Crystal  Symmetry  Functional  Remark  Result
H3Se2  P1  rev-vdW-DF2  without LO-TO splitting  highest phonon wavenumber at q = 0 (without LO–TO splitting) 2259 cm^-1
rhombohedral Mg₃Hg₄Se₂Te₅  R3m, No. 160  BEEF-vdW  -  atomic volume 34.5 A^3/atom